{"compound": "a-CaMgSi2O6", "system": "reaction Mg-O + NH3 → Mg-NH2 + H-O of one molecule with one Mg-O bond, at one 2.01 Å bond picked for a low transition state, with the attacked Mg bonded to 4 O, and the leaving O to 1 Si, 2 Mg and 1 Ca at angles of 87°, 113° and 126° to the bond, in the product", "method": "r2SCAN+rVV10", "remark": "a learned potential made the glass; other bonds change too", "net Bader charge of the magnesium atom under attack [e]": 1.68, "Bader charge on the leaving O atom [e]": -1.54, "Bader charge of the nitrogen from the molecule [e]": -1.51, "q_Bader(transferred H) [e]": 0.66}